{"compound": "fluorinated monoclinic ZrO2(-111), with 18.0 F per nm²", "system": "reaction Zr(NH3)* + NH3(g) → Zr(NH3)2* at a top Zr atom (originally bonded to 6 F; already out on the surface, 6.4 Å from its lattice site), in a rebuilt form of the surface, 1.33 nm² cell", "method": "r²SCAN+rVV10", "remark": "not checked against measurements; includes a rearrangement of the surface; the last uptake includes an O atom's return to its site; the surface has many rebuilt forms, and lower ones may exist; the surface is metastable, as it has a lower form", "reaction energy of the ligand's uptake [eV]": -1.57}